First-principles data

Task: estimate the r²SCAN result for ZrRu6AlC2 (space group P4/mmm).
Answer: theoretical electronic band gap 0.00 eV

Q: What does r²SCAN give for Ni3Al2Te (space group R-3m)?
A: The net magnetization is 0.00 μB/atom.

Task: estimate the r2SCAN+rVV10 result for MoIn16Al16Sb31 (space group Cmm2).
Answer: ρ_calc 5.08 g/cm³, energy relative to competing phases 86 meV atom⁻¹, cohesive energy (E_coh) 3.18 eV/atom and electronic density of states at the Fermi level N(EF) 0.00 per eV per atom

Q: What does r²SCAN give for Ti2TaW2C5 (space group P63/mmc)?
A: The ρ_calc is 11.22 g/cm³, the energy relative to competing phases is 88 meV atom⁻¹, the cohesive energy (E_coh) is 7.69 eV/atom and the electronic density of states at the Fermi level N(EF) is 0.22 per eV per atom.

Q: What does r²SCAN give for Mg6O5(O2) (space group P-3m1)?
A: The rigidity modulus is 109 GPa and the elastic modulus is 265 GPa.

Task: estimate the r²SCAN result for Na2HfP2 (space group P-3m1).
Answer: formation energy -0.78 eV/atom

Task: estimate the r2SCAN+rVV10 result for Ba2SrAgAsTe2 (space group P63/mmc).
Answer: theoretical electronic band gap 0.98 eV

Task: estimate the r2SCAN+U result for MnO(PO4) (space group Pnma).
Answer: formation energy -1.84 eV/atom

Task: estimate the r²SCAN result for Sc3Bi2Se (space group Fddd).
Answer: ρ_calc 7.05 g/cm³, energy relative to competing phases 47 meV atom⁻¹, cohesive energy (E_coh) 4.33 eV/atom and electronic density of states at the Fermi level N(EF) 0.44 per eV per atom

Q: What does r2SCAN+rVV10 give for Mg2Cd2TeSe3 (space group C2)?
A: The ρ_calc is 4.61 g/cm³, the energy relative to competing phases is 49 meV atom⁻¹ and the cohesive energy (E_coh) is 3.11 eV/atom.

Task: estimate the r²SCAN result for Ti6VMnC8 (space group P2/m).
Answer: net magnetization 0.00 μB/atom

Q: What does GGA-PBEsol give for ThRuInH2 (space group P63/mmc)?
A: The theoretical electronic band gap is 0.00 eV.

Task: estimate the QSGW with the vertex result for B3AsP2 (space group Cmc21).
Answer: QP energy gap at the vertex-corrected QSGW level 2.12 eV and smallest direct gap in vertex-corrected quasiparticle self-consistent GW 2.15 eV

Task: estimate the r²SCAN result for Li12SiH16 (space group I-43m) (face: (1 1 0)).
Answer: weighted surface energy of the Wulff shape 0.18 J/m², proportion of the equilibrium particle surface occupied by the dominant facet type 100 %, flatness of the equilibrium crystal shape 1, elongation of the crystal's equilibrium form 1, particle sphericity from the Wulff construction 0.81 and ΔEf (5 nm particle) -0.289 eV/atom

Q: What does HSE give for Mg3HgS2Br4 (space group C2/m)?
A: The theoretical Eg (direct) is 4.34 eV, the ρ_calc is 3.93 g/cm³ and the energy relative to competing phases is -7 meV atom⁻¹.

Task: estimate the r²SCAN result for Pt2GeSi (space group Pmn21).
Answer: ρ_calc 12.94 g/cm³, energy relative to competing phases 17 meV atom⁻¹, cohesive energy (E_coh) 5.55 eV/atom and electronic density of states at the Fermi level N(EF) 0.22 per eV per atom